Calculated properties

Co2Rh3Al3 (P4/mmm) by PET-OMat-S (machine-learned potential) → atomic volume 13 A^3/atom
SrWF6 (Fm-3m), started as I4/m by vdW-DF-cx → formation energy -2.9 eV per atom